Computed values

Zn16Si15CAs16P16 [C2] | r2SCANh | calculated energy gap: 1.9 eV
K2ZnGe2O6 [C222_1] | HSE | calculated energy gap: 4.8 eV